At the HSE06 level, an O vacancy near the interface of HfO2/SiO2 on Si(001) (model 2) (4.6 Å into the amorphous HfO2 from interface 3, the second interface of SiO2 with HfO2, at a site bonded to 3 Hf) (remark: one site in one model; not converged with the cell's size; a lower structure may be missing; this method missed its lab check) shows a Hubbard U of the defect level, U_eff, with q = +1 as the middle charge state of -0.23 eV.
At the r2SCAN+rVV10 level, a (110) 180° domain wall decorated with an oxygen vacancy in tetragonal PbTiO<sub>3</sub> (epitaxially strained to SrTiO<sub>3</sub> (a and b fixed), charge state q = +2, defect at fractional coordinates (0.5, 0.5, 0) of the non-polar parent cell, one defect per 91 Å² of wall) (remark: not checked against measurements; uncorrected for its images' field, which can attract the wall) shows a binding energy of the defect to the domain wall, positive for attraction of 0.275 eV and an absolute energy difference between the two domains of 0.000 eV.
According to vdW-DF2, HBr on the 0.25 ML fcc-O (2×2) precovered Pt(111) surface (0.94 intact molecules per nm²) (remark: not checked against measurements; at best metastable, as a reacted form is lower in r2SCAN+rVV10) has a binding energy to the surface (negative if bound) of -0.33 eV.
At the transition-state theory on HSE06-D3(BJ)//r2SCAN+rVV10 with a CCSD(T) cluster correction level, the etch step (*O)2SiF2 + F(g) → (*O)SiF3 + *O• (F• breaking the Si-O back bond, from the Si side) on α-quartz SiO2(0001) with 9.7 F per nm² (1.44 nm² cell) (remark: this method missed its lab check on barriers; semilocal DFT tends to lower or remove radicals' barriers) shows a log10(rate/s⁻¹) per free site, from the gas at 1 Torr and 25 °C of -16.9, a log10(rate/s⁻¹) per free site, from the gas at 1 Torr and 250 °C of -8.0 and a log10(rate/s⁻¹) per free site, from the gas at 1 Torr and 600 °C of -3.3.
At the r2SCAN on HSE06 geometries level, F in an interstitial position complexed with substitutional B on the Si site in 4H-silicon carbide (4H polytype, charge -1, spin 1/2, on the quasi-cubic site of Si, about C1 symmetry, nucleus: F with 1 B at 1.39 Å, part of the defect, 1.9 Å from the atom with the most spin) (remark: this charge is never the stable one; in a test radical the isotropic part was over 25% off the all-electron value) shows an isotropic ¹⁹F hyperfine coupling constant of 1238 MHz and an anisotropic hf coupling A<sub>aniso</sub> of ¹⁹F (A∥ = A<sub>iso</sub> + 2A_aniso) of 123 MHz.
According to r2SCAN+rVV10, a T-phase (P42/nmc) ZrO<sub>2</sub> (101) film with 6 layers of metal ions and vacuum on both sides (indexed with a = 3.6 Å, b = 3.6 Å, c = 5.2 Å, clean slab, 2 Zr replaced by Nd in the middle layers, with 1 O vacancy, per 45 Å² cell) (remark: not checked against measurements; the doped film is only metastable; includes a rearrangement of a face) has a Nd substitution energy, hexagonal Nd<sub>2</sub>O<sub>3</sub> consumed and monoclinic ZrO<sub>2</sub> produced of -0.014 eV per Nd and an absolute value of the change in the vacuum potential jump on dopant incorporation of 0.53 eV.
According to LC-ωPBE-D3(BJ)/SMD//B3LYP-D4, the aqueous cleavage of the B-O bond of B(OH)2-OSi(OH)3 (a cluster model of borosilicate glass) by F⁻ (2 further explicit waters, etchant at 1 mol/L, associative path) (remark: this method missed its lab check) has a Δ‡G at 25 °C (greatest increase from the reactants or any preceding local minimum) of 77.7 kJ mol⁻¹ and a base-10 logarithm of the per-bond Eyring rate in s⁻¹ at 25 °C and an etchant concentration of 1 mol L⁻¹ of -0.8.
According to r2SCAN+rVV10, atomic N adsorbed on bare zinc-blende ZnS(110) (θ = 0.82 nm⁻²) (remark: a bond of the surface opens) has a minimum N-Zn distance between adsorbate N and surface Zn of 1.93 Å and a minimum N-S distance between adsorbate N and surface S of 1.65 Å.